Computed values

- BaCu2S2 in I4/mmm, Sr-on-Ba substitution (Sr(Ba)), 1 in 5: WC computed gap between the highest occupied and lowest unoccupied levels 0.580 eV
- AgCd2GaSe4 in I-42m, As substituting for Se, 1 in 16: HSE06 computed gap between the highest occupied and lowest unoccupied levels 0.536 eV, total spin moment per cell 1 μB, highest spin moment of any atom 0.303 μB
- As3GaIn6P4 in P1, neutral Ga on the P site (Ga(P)) (site 1 of 4), 28-atom cell: r²SCAN computed gap between the highest occupied and lowest unoccupied levels 0.000 eV
- Si7Sn5 in Pmm2, Sb-on-Si substitution (Sb(Si)) (site 3 of 7), 1 in 14: HSE06 computed gap between the highest occupied and lowest unoccupied levels 0.000 eV